Simulation summary

r²SCAN + one-dimensional multiphonon theory with HSE06 coupling gives Fe on Hf's site in monoclinic HfO2 (P21/c) (net spin 4 μB at charge 0 and 5 μB at charge -1) (remark: the spin is unsure; the host also self-traps holes; from an extrapolated curve; near or past the s-wave limit, so it only shows fast capture; such values missed their lab check badly, and real capture can be far faster) a direct non-radiative multiphonon capture cross-section for holes at 300 K, defect initially in charge state -1 of 2.7e-14 cm².